## Pd7Se2 (P21/c), compare: mixture
PBEsol against the same mixture relaxed again results
energy in PBEsol above the mixture of its competing phases: 10 meV per atom

## ordered Na0.25Li5.75MnCl8 (C2/m)
r2SCAN+U results
density: 2.31 g/cm³
energy above competing phases: 5 meV/atom

## Gd2Mo3O12 (C2/c), neutral Mo vacancy
r2SCAN+U results
change of the net moment by a vacancy: -2 μB

## Sc2Co5GaB2 (P4/mbm), (100) surface plane
r²SCAN results
surface energy: 2.64 J/m²

## HfTi4N4 (C2/m), neutral N vacancy
r²SCAN results
change of the net moment by a vacancy: 0.00 μB

## V2SiO5 (Fddd)
r2SCAN+U results
volume: 11.2 Å³ per atom

## CoIr3 (I4/mmm), ion: Ir, by: vacancy, directions: 1
a learned potential (on structures that it relaxed and DFT didn't) results
migration barrier for Ir by vacancies along the easiest path, by a learned potential: 2.27 eV

## NaTlNiF6 (P-31c)
HSE06 results
energy of formation: -2.30 eV per atom